Crystal; Method; r_min(W–W) [Å]
the Σ85 (11 7 0)[001] symmetric tilt grain boundary in bcc W; DFT (r2SCAN); 2.47